DFT results

| formula | space group | theory | result |
|---|---|---|---|
| YPd4Au2 | I4/mmm | r2SCAN | mean Bader charge (Y) 1.87 e; mean Bader charge (Pd) -0.33 e; mean Bader charge (Au) -0.27 e |
| Na2Tl3GaI6 | C2/m | r2SCAN+rVV10 | mean Bader charge (Na) 0.87 e; mean Bader charge (Tl) 0.58 e; mean Bader charge (Ga) 0.56 e; mean Bader charge (I) -0.67 e |